Calculated properties

Q: What does r²SCAN give for an H atom (neighbours In at 1.78 Å (which has 3 O); nearest O at 2.73 and 2.77 Å) at an O vacancy with one H 2.6 Å away (charge 0; as H on metal; the missing O was bonded to 4 In; the metals nearest to the vacant site are In at 2.1 Å, In at 2.2 Å, In at 2.6 Å, In at 2.7 Å and Ga at 3.6 Å) in a-InGaZnO4 at a low density of 5.53 g/cm³ (remark: a learned potential made the glass; this form is never the stable one in HSE06)?
A: The s-orbital spin population in the atom's PAW sphere is 0.018 electrons.